First-principles data

The 197Au Mössbauer spectrum of TiNb2Au (space group P4mm) was studied in r²SCAN, where its Au quadrupole splitting equals -2.31 mm/s, its main component V_zz of the EFG tensor at Au equals -21.8 ×10²¹ V/m² and its EFG asymmetry (Au) equals 0.00.

A Vac(Ti)^× center in Mg3TiNi2 (space group Fd-3m) (Ti-rich) was studied in r²SCAN (remark: ends as Ni on Ti's site, 4.1 Å from a vacancy of Ni), where its change in net magnetic moment equals 0.0 μB.

Electrons in ordered GeTe0.5S0.5 (space group P21/m) was studied in r2SCAN with spin–orbit coupling (remark: The undoped crystal's own electrons and holes change the coefficient by 10 μV/K or more up to 10¹⁸ per cm³ at 600 K and up to 10¹⁹ at 900 K, and the second set's often at heavier doping and lower temperature too. Those values, of which some even have their sign reversed, hang on the gap, and on giving electrons and holes the same relaxation time. r2SCAN usually makes a gap too narrow. HSE06 gives these bands a gap of 0.83 eV), where its Seebeck coefficient at 900 K and a carrier concentration of 1e+18 cm⁻³ equals 39 μV/K.

Within HSE, Cl(O)–Hf(Al) in corundum (alumina) is found to have a (2+/+) level relative to the valence band maximum of 6.02 eV and a (2+/+) level's depth below the conduction band minimum of 2.09 eV.

Mn2IrSi (space group I-4m2) was studied in r2SCAN with spin–orbit coupling, where its Ir orbital moment for magnetization along the b axis equals 0.028 μB, its Si orbital moment for magnetization along the b axis equals -0.001 μB and its silicon orbital moment m_orb for the [1 0 0.35] spin direction equals -0.002 μB.

ZnIn2TeSe3 (space group P1) was studied in r2SCAN+rVV10, where its square root of the a-axis mean-square displacement of Te at 298 K equals 0.115 Å, its Te rms displacement from equilibrium along b, ⟨u_b²⟩^(1/2), at 298 K equals 0.110 Å, its rms vibrational amplitude of tellurium in the c direction at 298 K equals 0.116 Å, its square root of the a-axis mean-square displacement of Se at 298 K equals 0.115 Å, its Se rms displacement from equilibrium along b, ⟨u_b²⟩^(1/2), at 298 K equals 0.116 Å and its rms vibrational amplitude of selenium in the c direction at 298 K equals 0.111 Å.

CuFe2F8·2H2O (space group C2/c) was studied in HSE, where its magnitude of the largest Fe magnetic moment within atomic spheres equals 4.10 μB and its magnitude of the largest Cu magnetic moment within atomic spheres equals 0.81 μB.

Within r²SCAN, BaIn2O4 (space group P21/m) is found to have a m_pol (holes) of 8.2 m_e.

Within r2SCAN+U, Cu2NiIrO6 (space group P1) is found to have an abs(C_Q) for Ir of 110 MHz and a highest ν_NQR(Ir) of 60.7 MHz.

HfC (110) (rock salt structure) with an Y (0001) overlayer was studied in r2SCAN+rVV10, where its ideal work of separation equals 4.01 J/m^2, its work of adhesion (limited to the metal's work of cohesion) equals 2.42 J/m^2 and its contact angle (CA) equals 0 °.

BaAgAuZn2 (space group Imm2) was studied in r²SCAN, where its main component V_zz of the EFG tensor at Au equals -16.1 ×10²¹ V/m², its EFG asymmetry (Au) equals 0.05, its abs(C_Q) for Au equals 214 MHz and its highest ν_NQR(Au) equals 107 MHz.

KCuTeS3 (space group Cmcm) was studied in r2SCAN shifted to the HSE06 gap, where its coefficient of direct absorption for 589 nm light equals 13 per μm.